Computed values

[HSE06+D3(BJ)-ATM] In₂AsSb (R3m), (112̄0) slab, thickness t = 11.2 Å: electron affinity χ = 3.9 eV
[LDA] MoSeTe (P6₃mc), freestanding sheet, layer number N = 1 (remark: doubtful): electron affinity χ = 3.6 eV
[HSE03] BiBr₃ (P3̄1m), freestanding sheet, thickness of 2 layers: electron affinity χ = 4.2 eV
[LDA] beta-SiC, (110) slab, 4.6 Å thick hydrogen-passivated film: electron affinity χ = 2.8 eV
[PBEsol] alpha-Ga2O3 (R-3c), (0001) surface, 9.0 Å film: electron affinity χ = 4.1 eV [experimental value: Ga2O3 (C2/m): electron affinity 4 eV]
[r²SCAN+D3(BJ)] In2AlP2As (P3m1), (11-20) surface, 4.2 Å film: electron affinity χ = 3.6 eV
[MS2] Al8Te4SeS3, sheet: electron affinity χ = 3.8 eV
[PBE] scheelite-type RbTcO₄, (001) slab, thickness t = 6.5 Å: electron affinity χ = 3.7 eV
[PBE] GaAlAsSb (Cm), (010) slab, thickness t = 8.4 Å: electron affinity χ = 3.9 eV
[PBEsol] GaAlAs₂ (P3m1), (112̄0) slab, thickness t = 8.0 Å: electron affinity χ = 4.0 eV
[PBEsol] Sr₂TiSnO₆ (I4/m), (100) slab, thickness t = 5.6 Å: electron affinity χ = 2.4 eV
[MS2] SnGeSe₂ (Pmc2₁), freestanding sheet, thickness of 3 layers (remark: doubtful): electron affinity χ = 3.4 eV
[SCAN] c-Si, (001) slab, 4.1 Å thick hydrogen-passivated film: electron affinity χ = 3.4 eV
[HSE06@PBE] MgH₄ZnO₄ (P2/m), freestanding sheet, thickness of 2 layers: electron affinity χ = 1.0 eV
[LDA] Mg2Si, (111) film, about 15 Å thick: electron affinity χ = 2.7 eV
[PBEsol] SnSiGe₂ (R3m), (112̄0) slab, 6.2 Å thick hydrogen-passivated film: electron affinity χ = 3.4 eV